Calculated properties

ordered Hf₀.₅Zr₀.₅O₂ (space group Pc), fluorine–titanium defect pair (F_{O}–Ti_{Hf}), polar orthorhombic phase, Hf and Zr in alternate (001) planes, charge +2, spin 1/2, on the O site with 1 Hf and 2 Zr at a mean 2.11 Å, about C1 symmetry, nucleus: Zr with 7 O at 2.02 to 2.36 Å, 2.36 Å from the atom with the most spin | r2SCAN on HSE06 geometries (remark: not checked against measurements) | quadrupolar coupling constant of ⁹¹Zr: -44.4 MHz
baddeleyite (O₂Zr), niobium–oxygen defect pair (Nb_{Zr}–Oᵢ), charge -2, spin 1/2, about C1 symmetry, nucleus: Zr with 8 O at 2.08 to 2.52 Å, 3.39 Å from the atom with the most spin | PBEsol on HSE06 geometries (remark: not checked against measurements) | quadrupolar coupling constant of ⁹¹Zr: 35.8 MHz
zircon (O₄SiZr), nitrogen–nitrogen defect pair (N_{O}–N_{O}), charge +1, spin 1/2, about C1 symmetry, nucleus: Zr with 7 O at 2.10 to 2.29 Å and 1 N at 2.43 Å, 3.3 Å from the atom with the most spin | PBEsol on HSE06 geometries (remark: a lower, rearranged state exists) | quadrupolar coupling constant of ⁹¹Zr: -29.6 MHz | N↑ − N↓ in the atom's Voronoi cell: 0.035 electrons